Computed values

crystal, system, theory, remark, result
amorphous HfO2 with 6.7 OH per nm², "reaction O-[C4H12NSi]* + HfCpCl3 → O-Hf(C5H5)Cl2* + [C4H12NSi]Cl (HfCpCl3 = trichloro(cyclopentadienyl)hafnium) at a full inhibitor layer of bis(dimethylamino)dimethylsilane (bound by SiMe2(NMe2)2 + H* → SiC4H12N* + C2H7N; 1.7 per nm²), 1.19 nm² cell, gas at 10 Pa", transition-state theory on rev-vdW-DF2//r2SCAN+rVV10, not checked against measurements; an unconfirmed saddle; one patch of a glass that a learned potential made; with estimated vibrations, "common logarithm of the net per-site reaction rate in s⁻¹ at 150 °C, competition from other reactions ignored -20.4; common logarithm of the net per-site reaction rate in s⁻¹ at 250 °C, competition from other reactions ignored -16.9; common logarithm of the net per-site reaction rate in s⁻¹ at 350 °C, competition from other reactions ignored -14.5"
elemental silicon (Si), "Zn–Fe complex (Zn_Si–Feᵢ), charge 0, spin 2, about Cs symmetry, nucleus: Si with 3 Si at 2.34 to 2.35 Å, 1 Zn at 2.43 Å and 1 Fe at 2.74 Å, 2.74 Å from the atom with the most spin", r2SCAN on HSE06 geometries, -, Voronoi atomic spin population ρ 0.061 electrons
bare Ru(0001), "reaction [C2F3O2]* + Ru(tmm)(CO)3 → [C2F3O2]Ru(tmm)(CO)2* + CO (Ru(tmm)(CO)3 = tricarbonyl(trimethylenemethane)ruthenium) at a full inhibitor layer of CF3COOH (bound by CF3COOH → C2O2F3* + ½ H2; 6.3 per nm²), less one molecule per cell,, 1.57 nm² cell", rev-vdW-DF2//r2SCAN+rVV10, not checked against measurements; the separated products may be too high, "ΔE, separated reactants → separated products 2.43 eV"
"process e⁻ + C₂F₅CH₂OH → CF₃CF₂CH₂ + OH⁻ (dissociative attachment, gas phase)", "parent molecule: 2,2,3,3,3-pentafluoro-1-propanol", r2SCAN-D4//ωB97X-D3(BJ), not checked against measurements, thermochemical threshold at 0 K 2.09 eV
aqueous-phase conversion of [MoO₃(C₂H₄NO₂)(H₂O)]⁻ to [MoO₃(C₂H₄NO₂)(C₂H₅NO₂)]⁻ by C₂H₅NO₂ with release of H₂O, "ligand, in any protonation state: glycinate", PBE0-D3(BJ)/SMD//B3LYP-D4 with no outer waters, "not checked against measurements, and ωB97M-V/SMD's mean absolute error on binding constants is 8.1 log units", common logarithm of the reaction equilibrium constant at 25 °C 1.5
gas-phase dissociation ZnCl2(NHMe2)⁺ (in loosely held pieces) → ZnCl(NHMe2)⁺ + Cl, -, ωB97M-V//ωB97X-D3(BJ), not checked against measurements, D(0 K) 1.63 eV
a-InGaZnO₄, "Zn atom (with a share of the trapped electrons; neighbours O at 1.94, 2.00 and 2.20 Å; nearest metal In at 2.67 Å; 1.86 Å from the defect) at an O vacancy (charge 0; the missing O was bonded to 2 In, 1 Ga and 1 Zn; nearest metals In at 1.8 Å, Zn at 1.9 Å, Ga at 2.2 Å, In at 2.7 Å and Zn at 3.2 Å)", r2SCAN ΔSCF, not checked against measurements; a learned potential made the glass, Zn 2p core-level binding energy shift relative to the Zn average in the defect-free film -0.09 eV
interstitial N at the metastable form of the coincidence interface of Al-terminated θ-CuAl2(001) with Ta-terminated WC-type TaN(0001), "areal solute density 1/1.08 nm⁻², commensurate 3:15 surface cells, θ = 15°, ε(TaN) = 0.1%, -3.7%", DFT-PBEsol, "not checked against measurements; an idealized interface, with no sites tried inside the TaN; the clean interface may be only metastable", "segregation energy at the most stable site, relative to an interstitial site in bulk CuAl₂ (negative = favourable) -0.40 eV"
gas-phase dissociative electron attachment e⁻ + Zn(allyl)Cl → ZnCl⁻ + allyl, -, B2GP-PLYP-D3(BJ)//ωB97X-D3(BJ), not checked against measurements, thermochemical threshold at 0 K 0.38 eV
bare Pt(111), "reaction [C2H3O2]* + MoCl5 → Cl* + [C2H3O2]MoCl4* at a full inhibitor layer of acetic acid (bound by AcOH → C2H3O2* + ½ H2; 7.2 per nm²), 1.67 nm² cell", r2SCAN+rVV10, an unconfirmed saddle, length of the reacting Mo–O bond in the transition-state structure 2.87 Å; length of the reacting Mo–Cl bond in the transition-state structure 2.39 Å; length of the reacting Cl–Pt bond in the transition-state structure 4.54 Å
the gas-phase ion-pair formation e⁻ + InBr3 → InBr2⁺ + Br⁻ + e⁻, -, PBE0-D3(BJ)//ωB97X-D3(BJ), not checked against measurements, thermochemical threshold at 0 K 7.68 eV
the gas-phase reaction Sc(SH)3 → Sc(SH)2 + SH, -, ωB97M(2)//PBE0-D3(BJ), not checked against measurements, BDE_298 384.3 kJ mol⁻¹
polar orthorhombic (Pca21) ZrO2 with Sc on 6.25% of the cation sites and Ta on 6.25% of the cation sites, "stress-free, one quasi-random Zr28Sc2Ta2O64 cell, single domain, axis 1 the long one and 3 along the polarization as counted from fluorite", DFT (r2SCAN), not checked against measurements, piezoelectric stress constant e33 -1.49 C/m2; piezoelectric stress constant e31 -2.14 C/m2; piezoelectric stress constant e32 -1.90 C/m2; piezoelectric stress constant e15 -0.34 C/m2; piezoelectric stress constant e24 0.73 C/m2
elementary step CH₃C(ads) → CH₃(ads) + C(ads) on tetragonal WSi₂(112) with Si termination, -, harmonic transition-state theory on optB88-vdW//rev-vdW-DF2, the same calculation in rev-vdW-DF2 missed its lab check on barriers; the surface itself rearranges, "lg(k_rev/s⁻¹) at 300 °C, site-normalised, unit coverages -4.3"
gas-phase reaction WO(OtBu)4 → WO(OtBu)3 + OtBu, -, ωB97M-V//PBE0-D3(BJ), not checked against measurements, "BDE_298 342.6 kJ mol⁻¹; free energy change ΔG for the reaction at 298 K, 1 bar 273 kJ mol⁻¹; free energy change ΔG for the reaction at 500 K, 1 bar 225 kJ mol⁻¹; free energy change ΔG for the reaction at 700 K, 1 bar 178 kJ mol⁻¹"
rock salt Ga0.75Sc0.25N with Gd on 2.08% of the cation sites, "stress-free, one quasi-random Ga35Sc12GdN48 cell", r2SCAN+rVV10, not checked against measurements, a 4.311 Å
gaseous P(iBu)3, -, PBE0-D3(BJ), -, "R(P-C), central atom-ligand 1.849 Å; IAO atomic charge at the P centre 0.52 e; QTAIM atomic charge q(P) at the central atom 1.49 e"
β-trisilicon tetranitride, "Au incorporated on the Si sublattice, total magnetization (μB): 2 for q = +1, 1 for q = 0", hybrid DFT (HSE06), "the spin is unsure; such barriers missed their lab check, and real ones can be far lower", "classical barrier to hole trapping by the defect in charge state 0, from configuration-coordinate curves 0.01 eV; Marcus activation energy for hole capture by the defect in charge state 0 0.02 eV"
polar orthorhombic zirconium(IV) oxide, interstitial Pd atom, DD-RSH-CAM, a lower state may be missing; this method missed its lab check on levels, zero-phonon transition energy for electron capture by the q = +2 defect 3.40 eV; structural relaxation energy after a defect of charge +2 captures an electron 1.42 eV; average phonon energy ⟨ħω⟩ for electron trapping at a defect of charge +2 76 meV; lower limit of the Huang-Rhys parameter for electron capture at q = +2 18.6; classical barrier for electron capture by multiphonon emission at a center of charge +2 0.69 eV; emission peak energy for radiative electron capture in charge state +2 1.98 eV
"In₂S₃ (monolayer, structure type α-In₂Se₃)", "under +4% biaxial strain, homogeneous polarization switching with fixed lattice constants", DFT (r2SCAN), not checked against measurements, switching barrier 119.81 meV per 5-atom cell
"In-Ga-Zn oxide (amorphous, 2:1:1 metal atomic ratio)", "In atom (bonded to 5 O at 2.04 to 2.45 Å), quenched sample no. 3, free of defects", HSE06 on r2SCAN geometries, "such values missed their lab check, which had only other elements; a learned potential made the glass; the sign means little, as η is near 1", ¹¹⁵In quadrupolar coupling constant C_Q -203 MHz
amorphous In-Ga-Zn oxide (In:Ga:Zn = 3:2:1), "In atom (bonded to 6 O; 3.08 Å from the defect) at interstitial H (charge -1; as H on metal; nearest metals Ga at 1.8 Å, In at 2.0 Å, Zn at 2.4 Å, In at 2.5 Å and Ga at 2.8 Å)", LAK on r2SCAN geometries, "such values missed their lab check, which had only other elements; a learned potential made the glass; usually not the lowest form at this charge; includes a lasting rearrangement of the glass", ¹¹⁵In quadrupolar coupling constant C_Q 171 MHz
gaseous Mo(NEtMe)4, -, PBE0-D3(BJ), -, "molecular dipole 0.00 D; highest occupied molecular orbital eigenvalue, ε_HOMO -3.94 eV; calculated E_LUMO − E_HOMO 3.57 eV; zero-point correction 1156.5 kJ mol⁻¹; S⦵(298 K) 692 J/(mol K); wavenumber of the strongest IR-active mode in the harmonic approximation 2976 cm^-1"
one V atom on free-standing pristine monolayer 1H-MoS2, at the transition state for passing through, r2SCAN+rVV10, -, deformation energy of the sheet 5.53 eV
"AlMe3 adsorbed on fluorinated wurtzite ZnO(10-10), with 11.9 F per nm²", "coverage 0.75 per nm², intact", r2SCAN+rVV10, "the surface is metastable, as it has a lower form; a bond of the surface opens", adsorption-induced deformation energy of the surface 1.75 eV; molecular deformation energy on adsorption 1.57 eV; interaction energy of the deformed adsorbate and surface -4.96 eV; non-local dispersion part of the adsorption energy -0.24 eV
GaAs (F-43m) with 6.25% of the As atoms replaced by Si (1.4×10²¹ cm⁻³), "non-SOC calculation, ordered array of neutral impurities, host at its undoped r2SCAN lattice constants", TASK on r2SCAN geometries, not checked against measurements, energy separation of the L valley from the lowest conduction band minimum in the undoped crystal 0.340 eV; doping-induced shift of the L valley relative to the conduction band edge -0.084 eV
"Cu (111), bare", "RuO4 adsorbed on a full inhibitor layer of HCOOH (bound by HCOOH → CHO2* + ½ H2; 6.7 per nm²), 1.48 nm² supercell", r2SCAN+rVV10, "the inhibitors move aside, over an unknown barrier", "closest O···Cu contact, O of the molecule to Cu of the surface 2.00 Å; vertical distance of the precursor's Ru above the undisturbed layer's highest heavy atom 0.7 Å; Bader net charge of the adsorbate -0.81 e"
the transition state of the gas-phase reaction MoOCl4 + cyclo[OSiH2OSiH2] → MoO(OSiH2OSiH2Cl)Cl3, singlet path; second reactant: a molecular model of a siloxane ring of two Si; surface modeled: silica, ωB97X-D3(BJ), -, absolute value of the imaginary frequency 154 cm^-1; overall charge on the first reactant's atoms by Hirshfeld (stockholder) partitioning 0.05 e
InGaZnO₄ (R3m) containing 1.4×10²¹ cm⁻³ of W_Zn defects (11.1% of Zn sites), "crystal with separate Ga and Zn layers, neutral dopants in a periodic supercell, undoped r2SCAN lattice parameters, Cs site symmetry, without SOC", TASK on r2SCAN geometries, the same calculation in HSE06 missed its lab check, "band-filling shift of the absorption edge for as many electrons in the rigid bands of the dopant-free host 1.798 eV; electron effective mass from the plasma frequency (undoped host, rigid bands, same n) 0.639 mₑ; unscreened plasma frequency ħω_p (rigid-band model of the undoped host, same electron density) 2.43 eV"
"barium-doped HfO₂ in the polar Pca2_1 phase, Ba on 3.12% of cation sites with compensating V_O on 1.56% of O sites", "(001)-oriented film at -1% biaxial strain, single Hf₃₁BaO₆₃ special quasirandom structure, lowest unconstrained polarization-switching path found for 32 formula units", HSE06 on r2SCAN+rVV10 geometries, -, calculated VBM–CBM gap (at the transition state) 5.61 eV
amorphous In-Zn oxide (In:Zn = 1:5), "Zn atom (bonded to 4 O; 3.89 Å from the defect) at an O vacancy holding two H (charge +2; as one H on metal and a hydroxyl; the missing O was bonded to 3 In; nearest metals In at 2.1 Å, In at 2.2 Å, In at 2.9 Å, Zn at 3.5 Å and In at 3.6 Å)", DFT (r2SCAN), such values missed their lab check; a learned potential made the glass, zinc-67 quadrupolar coupling C_Q 22.7 MHz; electric-field-gradient (EFG) asymmetry η 0.72
O + Ru system (two neutral atoms in free space), "positive sign corresponds to δ+ on Ru, lowest electronic state obtained", scalar-relativistic r2SCAN, -, μ(R = 0.15 Å) -0.81 D; μ(R = 0.2 Å) -0.35 D; μ(R = 0.25 Å) -0.14 D; μ(R = 0.3 Å) -0.01 D; μ(R = 0.35 Å) -0.13 D; μ(R = 0.4 Å) -0.47 D